First-principles data

Within r2SCAN, VCo5 (space group Cmmm) (remark: doubtful) is found to have a magnetic moment of 1.0 μB per atom.

Within GAM, the V_Te[0] defect (next to 4 Cd and 2 Mg) in ordered Mg₀.₅Cd₀.₅Te (space group C2/m) (48-atom supercell) is found to have a density of states within about 0.4 eV of the Fermi level of 0.110 states/eV per atom.

Within PBEsol+DMFT, a (101̄0)-oriented surface of titanium manganese phosphide (Ti₆MnP₂) (space group P6̄2m) (t_film = 5.9 Å) is found to have a largest lasting moment of a d shell in the paramagnet of 0.525 μB, a largest instantaneous moment of a d shell of 1.931 μB and a mass enhancement of the quasiparticles of 1.310.

The Ni_Ru defect (next to 6 Ru and 8 Zr) in Zr-Ru-In compound Zr₂Ru₃In (space group P4/mmm) (1 of 12 replaced) was studied in r2SCAN, where its density of states within about 0.4 eV of the Fermi level equals 0.385 states/eV per atom.

lithium barium niobium oxide (LiBa₃Nb₂O₉) (space group P3̄m1) was studied in HSE06, where its density of states within about 0.4 eV of the Fermi level equals 0.504 states/eV per atom.

A (112̄0)-oriented surface of rubidium yttrium scandium sulfide (Rb₂YScS₄) (space group P3̄m1) (t_film = 3.9 Å) was studied in LDA (remark: doubtful: it includes the strain energy of another functional's geometry), where its surface energy equals 0.5 J/m².

A neutral Ag-on-Pd antisite (site 2 of 5) in MnPd14Ag (space group P4/mmm) (32-atom cell) was studied in r2SCAN, where its mean outward shift of the defect site's first shell of neighbours equals 0.015 Å and its largest shift of a host atom equals 0.027 Å.

A (001)-oriented surface of manganese disilicide (space group I4/mmm) (t_film = 7.3 Å) was studied in PBEsol+DMFT, where its largest lasting moment of a d shell in the paramagnet equals 0.779 μB, its largest instantaneous moment of a d shell equals 1.959 μB and its mass enhancement of the quasiparticles equals 1.996.

ordered Ta₀.₂₅Nb₁.₇₅C (space group Cm) (middle pair) was studied in MACE-MPA-0 (machine-learned potential) (remark: doubtful: the cells may differ in a second way, such as a distortion that only some of them made, so their differences needn't come from the stated change), where its interaction energy of the pair (negative for attraction) equals -0.042 eV.

Within r2SCAN, cobalt lithium germanide (Co₂LiGe) (space group P4/mmm) is found to have a density of states within about 0.4 eV of the Fermi level of 0.615 states/eV per atom.

Within r2SCAN+SOC, P substituting for B in LaNi4B (space group P-31m) (1 in 6) is found to have a density of states within about 0.4 eV of the Fermi level of 0.569 states/eV per atom.

the La-Pd-Sn compound La₈PdSn₂ (space group C2/m) was studied in r2SCAN (remark: doubtful: it relaxed to a cell whose proportions differ from the given one's by over 8%), where its volume equals 33 Å³ per atom.